Calculated properties

PBEsol (partly with r2SCAN force constants) + T-matrix and Boltzmann transport run on IGZO (R3m), Nb atom occupying an In lattice site, orientationally averaged, ordered configuration, 1×10²⁰ cm⁻³ defects in the +2 charge state, without scattering by free carriers (remark: the same calculation in r2SCAN missed its lab check on dopants that give free carriers; the defect's scattering is probably a little low; the change in the bonds probably reaches beyond the atoms calculated; the real, disordered material conducts heat much less well; probably a little high, from the phonon mesh) finished: suppression of the phonon thermal conductivity at 300 K = 19 %, additional thermal resistivity at 300 K = 10 m K/kW
HSE06 run on α-quartz silicon(IV) oxide, Os atom occupying a Si lattice site, spin state with total moment 3 μB for defect charge -1 and 2 μB for defect charge -2, metastable form of the defect at charge -1 (remark: such energies were too low in their lab check) finished: vertical emission energy for radiative electron capture at charge state -1 = 0.98 eV, E_abs for electron photoemission to the conduction band from q = -2 (vertical) = 3.62 eV, classical (Franck-Condon) emission energy for radiative hole capture at charge -2 = 4.21 eV, vertical hole photoionization energy of the defect in charge state -1 = 6.85 eV